First-principles data

Formula & Space group & Method & Result \\
\hline
Gd$_4$Mo$_4$O$_{11}$ & Pbam & r²SCAN+U & avg. Bader vol. (Gd) 14.8 Å3; avg. Bader vol. (Mo) 12.9 Å3; avg. Bader vol. (O) 13.4 Å3 \\
Ta3WSe8 & Cm & r²SCAN+rVV10 & avg. Bader vol. (Ta) 13.6 Å3; avg. Bader vol. (W) 15.2 Å3; avg. Bader vol. (Se) 25.7 Å3 \\
Bi$_3$O$_7$Os & P2$_1$ & DFT (r2SCAN) & avg. Bader vol. (Bi) 18.0 Å3; avg. Bader vol. (Os) 11.1 Å3; avg. Bader vol. (O) 13.4 Å3 \\
CrNO$_5$Ta$_2$ & Pmn2$_1$ & r²SCAN+U & avg. Bader vol. (Cr) 7.9 Å3; avg. Bader vol. (Ta) 9.2 Å3; avg. Bader vol. (O) 12.3 Å3; avg. Bader vol. (N) 13.2 Å3 \\
CaGa$_4$Ir & Cmcm & DFT (r2SCAN) & avg. Bader vol. (Ca) 13.3 Å3; avg. Bader vol. (Ir) 23.6 Å3; avg. Bader vol. (Ga) 18.2 Å3 \\
NiRuTa$_2$ & I4/mmm & DFT (r2SCAN) & avg. Bader vol. (Ta) 14.0 Å3; avg. Bader vol. (Ni) 13.4 Å3; avg. Bader vol. (Ru) 18.2 Å3 \\
B$_2$Rh$_6$Sn$_5$ & P$\bar{6}$2m & DFT (r2SCAN) & avg. Bader vol. (Rh) 17.1 Å3; avg. Bader vol. (Sn) 18.8 Å3; avg. Bader vol. (B) 6.9 Å3 \\
GeRbS$_4$Sb & P2$_1$/c & r²SCAN+rVV10 & avg. Bader vol. (Rb) 28.9 Å3; avg. Bader vol. (Ge) 12.6 Å3; avg. Bader vol. (Sb) 22.9 Å3; avg. Bader vol. (S) 31.9 Å3 \\
N$_8$Na$_4$Np$_3$Pa & R$\bar{3}$m & DFT (r2SCAN) & avg. Bader vol. (Na) 9.1 Å3; avg. Bader vol. (Pa) 17.3 Å3; avg. Bader vol. (Np) 16.8 Å3; avg. Bader vol. (N) 17.0 Å3 \\
Al$_2$MoTi & P4/mmm & DFT (r2SCAN) & avg. Bader vol. (Ti) 10.7 Å3; avg. Bader vol. (Mo) 22.3 Å3; avg. Bader vol. (Al) 14.2 Å3 \\
AlCrNb & Amm2 & DFT (r2SCAN) & avg. Bader vol. (Nb) 17.1 Å3; avg. Bader vol. (Cr) 15.4 Å3; avg. Bader vol. (Al) 13.0 Å3 \\
Ba$_6$Br$_2$ClN$_3$ & P$\bar{3}$m1 & r²SCAN+rVV10 & avg. Bader vol. (Ba) 27.6 Å3; avg. Bader vol. (N) 21.6 Å3; avg. Bader vol. (Br) 38.0 Å3; avg. Bader vol. (Cl) 33.2 Å3 \\
TlSc3(BO3)4 & R32 & DFT (r2SCAN) & avg. Bader vol. (Tl) 16.7 Å3; avg. Bader vol. (Sc) 8.4 Å3; avg. Bader vol. (B) 1.5 Å3; avg. Bader vol. (O) 14.0 Å3 \\
UAl & Pmma & DFT (r2SCAN) & avg. Bader vol. (U) 21.1 Å3; avg. Bader vol. (Al) 15.8 Å3 \\
C$_{10}$H$_8$Br$_2$N$_2$Zn & C2/c & r²SCAN+rVV10 & avg. Bader vol. (N) 13.7 Å3; avg. Bader vol. (H) 6.5 Å3; avg. Bader vol. (Zn) 13.3 Å3; avg. Bader vol. (C) 10.7 Å3; avg. Bader vol. (Br) 41.1 Å3 \\
MnNi2Au & P4/mmm & DFT (r2SCAN) & avg. Bader vol. (Mn) 10.4 Å3; avg. Bader vol. (Ni) 11.7 Å3; avg. Bader vol. (Au) 18.3 Å3 \\